Q: What does B2GP-PLYP-D3(BJ)//ωB97X-D3(BJ) give for the dissociative attachment process e + SiCl3(OAc) → Cl⁻ + SiCl2(OAc) in the gas phase (remark: not checked against measurements)?
A: The thermochemical threshold at 0 K is 1.18 eV.

Task: estimate the r2SCAN+rVV10 result for a 3-atom W cluster on the bare, p(2×2)-reconstructed Ge(100) surface with buckled dimers (most stable isomer identified, with any surface reaction) (remark: may include a change of the surface itself; an atom lies within the surface; it reacts with the surface, and a lower structure may well be missing).
Answer: shortest W-W distance in the cluster 2.37 Å, min. distance to a surface germanium atom 2.43 Å, Q_Bader of the cluster 1.20 e, net spin magnetisation of the cluster by Hirshfeld partitioning 0.0 μ_B and E_adh (vs. isolated cluster at its as-adsorbed geometry, positive if bound) 12.87 eV

Q: What does rev-vdW-DF2 give for Ni_2 on clean MgO(100) (before reaction with the surface) (remark: the same calculation in r2SCAN+rVV10 missed its lab check)?
A: The energy of the heaped or upright form less the flat-lying form is 0.25 eV.

Q: What does r2SCAN+rVV10 on rescaled r2SCAN geometries give for O migration by the interstitial mechanism in W (space group Im-3m) (remark: the same calculation in r2SCAN missed its lab check on diffusivities)?
A: The activation barrier for 3D migration neglecting zero-point vibrational energy is 0.15 eV and the energy barrier to diffusion in 3D with zero-point vibrational energy from r2SCAN is 0.11 eV.

Task: estimate the DD-r2SCAN result for a substitutional ruthenium impurity at the silicon site in 4H-SiC (most favourable atomic arrangement for each defect charge) (remark: not checked against measurements).
Answer: relaxation volume in charge state -1 with the Fermi level at the valence band maximum 6.3 Å3, relaxation volume in charge state -1 with the Fermi level at the conduction band minimum 5.8 Å3, dΔE_f/dε for (001) in-plane biaxial strain (positive in tension), q = -1, ε_F = 0 at the VBM -84 meV/% and dE_f/dε (uniaxial stress ∥ [100], tensile ε > 0, q = -1, E_F = E_VBM) -33 meV/%

Task: estimate the RPBE//rev-vdW-DF2 result for N2H4* → 2 NH2* on Cp-precovered Ru(0001) (1.3 Cp/nm²) (slab cell with a surface area of 1.59 nm²) (remark: not checked against measurements).
Answer: reaction energy E_rxn, non-interacting separate adsorbates -1.69 eV

Task: estimate the HSE06 on r2SCAN geometries result for an O atom (bonded to 1 In, 1 Ga and 1 Zn; 2.69 Å from the defect) at an O vacancy (charge 0; the missing O was bonded to 2 In and 1 Ga; nearest metals Ga at 1.8 Å, In at 1.8 Å, In at 2.7 Å, Ga at 2.9 Å and Zn at 3.3 Å) in low-density a-InGaZnO4 model with ρ = 5.53 g·cm⁻³ (remark: such values missed their lab check; a learned potential made the glass).
Answer: ¹⁷O QCC (C_Q) -2.77 MHz

Q: What does r2SCAN-D4//PBE0-D3(BJ) give for the gas-phase reaction InH2(NCO) → InH + HNCO (remark: not checked against measurements)?
A: The ΔH^‡(298 K), single step is 176.2 kJ mol⁻¹.